With GW (G0W0 from r²SCAN), we obtain for ordered Ba0.5Ca0.5InAs0.5P0.5 (space group C2/m) a calculated bandgap of 0.65 eV.
Calculations on BiScF6 (space group R-3) with GGA-PBEsol yield an arithmetic mean of the Voigt and Reuss shear moduli of 14.08 GPa, a Hill Young's modulus EH of 26.26 GPa, a C11 of 26.31 GPa, a C12 of -13.80 GPa and a C13 of 5.81 GPa.
Calculations on HfSn2PtS8 (space group C2/m) (ε_biax = +1.5% in the (100) plane) with HSE yield an a-axis lattice constant of 12.43 Å, a b of 7.496 Å, a c-axis length of 7.232 Å, a density of 5.186 g cm⁻³, a mean nearest-neighbor separation of 2.457 Å and a distance from tin to the closest atom in its first coordination shell of 2.551 Å.
With r²SCAN, we obtain for HfAl5 (space group Cmmm) a volume per atom of 16.7 Å³ per atom.
With GFN1-xTB (tight binding), we obtain for Al3PAs2 (space group P3m1) (remark: without LO-TO splitting) a highest phonon wavenumber at q = 0 (without LO–TO splitting) of 408 cm⁻¹.
With HISS, we obtain for BiGaO3 (space group Cm) a calculated smallest valence-to-conduction band gap at the same k-point of 4.649 eV.
Calculations on Ti4AuZn (space group P4/mmm) with GGA-PBEsol yield a volume per atom of 16.1 Å³ per atom.
With GGA-PBEsol, we obtain for ordered Hf0.5Ti0.5GeO4 (space group Imm2) a heat of formation of -2.46 eV atom⁻¹.
With rVV10, we obtain for Zr2TiSSe5 (space group Cm) (under 2 GPa) a frequency of the lowest Γ-point optical mode (negative values denote imaginary frequencies) of -27.92 cm⁻¹.
With PBEsol+SOC, we obtain for TiAu5 (space group Cmmm) a magnetic moment of 0.10 μB/atom.
With r²SCAN, we obtain for La2Zn3Hg3Si2 (space group C2) a DOS within ~0.4 eV of EF of 0.270 states/eV per atom, a frequency of the highest optical mode at Γ in the computed cell of 326.8 cm⁻¹ and a mixing energy relative to LaZn3Si and LaHg3Si in the I4mm structure of -17.01 meV/atom.
Calculations on ordered Hf1.5Zr0.5ZnIn (space group I4mm) with HISS yield a calculated bandgap of 0.00 eV.
With r²SCAN, we obtain for ordered MgS0.5Te0.5 (space group I-42d) a volume per atom of 27.7 Å³ per atom.
Calculations on LiInP (space group P-3m1) with r²SCAN yield a heat of formation of -0.57 eV atom⁻¹.
Calculations on BaBiO2I (space group Cmcm) with LDA (remark: doubtful: it includes the strain energy of another functional's geometry) yield a heat of formation of -2.13 eV atom⁻¹.
Calculations on CaPd2P4 (space group I4/mmm) with r²SCAN (remark: without LO-TO splitting) yield a highest phonon wavenumber at q = 0 (without LO–TO splitting) of 547 cm⁻¹.